Crystal  Symmetry  Method  Remark  Result
ZrSn3S6Se2  Cm  MACE-MPA-0 (machine-learned potential)  -  G<sub>H</sub> 19.96 GPa; E<sub>Hill</sub> 49.61 GPa
CdSc2Si2O8  P-3c1  MACE-MPA-0 (machine-learned potential)  -  G<sub>H</sub> 22.79 GPa; E<sub>Hill</sub> 62.69 GPa; C<sub>11</sub> 120.1 GPa; C<sub>12</sub> 63.52 GPa; C<sub>13</sub> 69.25 GPa; C<sub>33</sub> 109.7 GPa
ordered HgS<sub>0.25</sub>Se<sub>0.75</sub>  #6  PBE  doubtful  G<sub>H</sub> 13.28 GPa; E<sub>Hill</sub> 36.22 GPa; Poisson's ratio (Hill) 0.364; v<sub>L</sub> (polycrystal) 2.888 km/s; speed of sound (shear waves, polycrystal) 1.337 km/s; Θ<sub>D</sub> (elastic) 144.4 K
ordered Rb<sub>0.25</sub>Cs<sub>0.75</sub>Br<sub>0.25</sub>I<sub>0.25</sub>Cl<sub>0.5</sub>  #123  PBEsol  -  G<sub>H</sub> 5.88 GPa; E<sub>Hill</sub> 15.28 GPa; C<sub>11</sub> 29.43 GPa; C<sub>12</sub> 3.67 GPa; C<sub>13</sub> 3.96 GPa